Simulation summary

At the the study of adsorption in HSE06 (starting from r²SCAN+rVV10's structures) level, a Be1 Cu2 Si1 Te4(102) slab in I-42m, no. 121 (slab: large) (remark: at this coverage) shows a DFT-HSE06 adsorption energy of atomic hydrogen of -0.71 eV.